At the GFN1-xTB (tight binding) level, In3Ga2B2P7 [R3m] shows a lowest optical phonon frequency at Γ (imaginary shown as negative) of 26.23 cm^-1.
According to SevenNet-0 (machine-learned potential), VPd2Au [P4/mmm] (under uniaxial strain of +1.5% in the [100] direction) has a lowest optical phonon frequency at Γ (imaginary shown as negative) of 75.17 cm^-1.
According to DFT (PBEsol), Ni3SnN [Pm-3m] ((111) in-plane biaxial strain of +1.5%) has a lowest optical phonon frequency at Γ (imaginary shown as negative) of -63.82 cm^-1.
At the HSEsol level, YTaAs [I4/mmm] ((001) in-plane biaxial strain of +0.75%) shows a lowest optical phonon frequency at Γ (imaginary shown as negative) of 124.6 cm^-1.
At the r2SCAN meta-GGA level, Cu2ZnGeTe3S [Cm] (under uniaxial strain of +1.2% in the [010] direction) shows a lowest optical phonon frequency at Γ (imaginary shown as negative) of 59.65 cm^-1.
According to optB88-vdW, AuSn2 [R-3m] (under +2.25% shear between [11-20] and [0001]) has a lowest optical phonon frequency at Γ (imaginary shown as negative) of 81.27 cm^-1.
At the SevenNet-l3i5 (machine-learned potential) level, SnB2TiSe6 [R-3] shows a lowest optical phonon frequency at Γ (imaginary shown as negative) of -36.78 cm^-1.
At the r2SCAN meta-GGA level, CsAcTeSe [R3m] (under uniaxial strain of -1% in the [11-20] direction) shows a lowest optical phonon frequency at Γ (imaginary shown as negative) of 46.01 cm^-1, a mean electronic dielectric constant ε∞ of 4.788 and a polarization-averaged long-wavelength refractive index of 2.188.
According to DFT (PBEsol), V5Mo [P-3m1] (-1.2% biaxial strain in the (0001) plane) has a lowest optical phonon frequency at Γ (imaginary shown as negative) of 186.3 cm^-1.
At the DFT (PBEsol) level, Mo2TiSi3 [Amm2] (under uniaxial strain of -0.75% in the [010] direction) shows a lowest optical phonon frequency at Γ (imaginary shown as negative) of 97.26 cm^-1.
According to HSE12s, Ni2AuAl [P4/mmm] has a lowest optical phonon frequency at Γ (imaginary shown as negative) of 123.4 cm^-1.
At the r2SCAN meta-GGA level, ZrGe5O3 [P31m] shows a lowest optical phonon frequency at Γ (imaginary shown as negative) of -40.10 cm^-1.
According to PET-MAD-S 1.6 (machine-learned potential), AgGa2PSe2 [I-4m2] has a lowest optical phonon frequency at Γ (imaginary shown as negative) of 37.06 cm^-1, a Tr(κL)/3 at 300 K of 2.077 W/m·K, a lattice thermal conductivity perpendicular to the c axis at 300 K of 2.597 W/m·K and an average κL at 300 K (isotopically pure) of 2.097 W/m·K.
According to PET-OMat-S (machine-learned potential), AlBiS2 [P2/c] has a lowest optical phonon frequency at Γ (imaginary shown as negative) of 29.34 cm^-1.
At the r2SCAN meta-GGA level, CaCu2SiS4 [I-42m] (under uniaxial strain of -0.8% in the [100] direction) shows a lowest optical phonon frequency at Γ (imaginary shown as negative) of 66.69 cm^-1, a mean electronic dielectric constant ε∞ of 6.128 and a polarization-averaged long-wavelength refractive index of 2.475.
At the r2SCAN meta-GGA level, FrLuO2 [P63/mmc] shows a lowest optical phonon frequency at Γ (imaginary shown as negative) of 32.83 cm^-1, a mean electronic dielectric constant ε∞ of 4.148, a polarization-averaged long-wavelength refractive index of 2.037 and a Δn (ne − no) of -0.074.
At the PET-MAD-S 1.6 (machine-learned potential) level, WRuAg2 [Cmcm] shows a lowest optical phonon frequency at Γ (imaginary shown as negative) of -69.83 cm^-1.
According to SevenNet-0 (machine-learned potential), CrMo2Os6Si3 [Immm] (with the lattice vectors of CrMo2Fe6Si3) (remark: doubtful: it relaxed to a cell whose proportions differ from the given one's by over 8%) has a lowest optical phonon frequency at Γ (imaginary shown as negative) of 76.69 cm^-1.
According to DFT (PBEsol), Sr3Zn2P4 [C2/m] has a lowest optical phonon frequency at Γ (imaginary shown as negative) of 90.49 cm^-1.
At the r2SCAN meta-GGA level, CaCuTeF [P4/nmm] shows a lowest optical phonon frequency at Γ (imaginary shown as negative) of 34.91 cm^-1.
According to vdW-DF-cx, LaH2I [R-3m] has a lowest optical phonon frequency at Γ (imaginary shown as negative) of 34.92 cm^-1.
At the DFT (PBEsol) level, Hf2AgCu [P4mm] shows a lowest optical phonon frequency at Γ (imaginary shown as negative) of 116.4 cm^-1.
According to r2SCAN meta-GGA, MgLaCo2P2 [P-3m1] has a lowest optical phonon frequency at Γ (imaginary shown as negative) of 104.2 cm^-1.
At the vdW-DF3-opt2 level, hexagonal-diamond Ge (under uniaxial strain of +2% in the [1-100] direction, other dimensions fixed) shows a lowest optical phonon frequency at Γ (imaginary shown as negative) of 42.21 cm^-1.
At the r2SCAN meta-GGA level, AgGeBi [P3m1] (remark: doubtful: the cell's symmetry or starting geometry may have kept it from a lower structure) shows a lowest optical phonon frequency at Γ (imaginary shown as negative) of 51.17 cm^-1.
According to PET-MAD-S 1.6 (machine-learned potential), CsHgF [P4/nmm] has a lowest optical phonon frequency at Γ (imaginary shown as negative) of 20.23 cm^-1.
At the vdW-DF2 level, AuF2 [Cmce] (under uniaxial strain of -1% in the [001] direction) (remark: doubtful: the differences between the cells may be largely numerical noise or rounding) shows a lowest optical phonon frequency at Γ (imaginary shown as negative) of 47.69 cm^-1.
At the DFT (PBEsol) level, NaLi2BiBr6 [R-3] shows a lowest optical phonon frequency at Γ (imaginary shown as negative) of 48.46 cm^-1, a mean electronic dielectric constant ε∞ of 3.819, a polarization-averaged long-wavelength refractive index of 1.954 and a Δn (ne − no) of -0.227.
According to HISS, C40 VSi2 [P6222] has a lowest optical phonon frequency at Γ (imaginary shown as negative) of 170.1 cm^-1.
At the PET-OMAD-S (machine-learned potential) level, Sc6AlGaSi4 [C2/m] (+1.6% biaxial (001) strain at constant perpendicular cell length) shows a lowest optical phonon frequency at Γ (imaginary shown as negative) of 89.85 cm^-1.
At the DFT (PBEsol) level, A15 V3Ge [Pm-3n] shows a lowest optical phonon frequency at Γ (imaginary shown as negative) of 129.6 cm^-1.
According to DFT (PBEsol), LaSn2 [P-3m1] (with the lattice vectors of SrSn2) has a lowest optical phonon frequency at Γ (imaginary shown as negative) of 89.11 cm^-1.